DFT results

4H-SiC (space group P63mc), vacancy-assisted diffusion of substitutional N on C sites, path: the lowest for long-range travel within one plane, charge +2 / DFT-HSE06 (remark: a rival form or path lies close; the pair may not be bound; the supercell may bias an open shell's anisotropy; not checked against measurements) / rate of change of the diffusion barrier with equibiaxial tensile strain in the (001) plane: -62 meV/% / min. dE_m/dε over orientations (uniaxial stress ∥ [100], tensile ε > 0): -45 meV/% / largest (most positive) strain coefficient of the migration energy among orientations, under uniaxial tension along [100]: 4 meV/%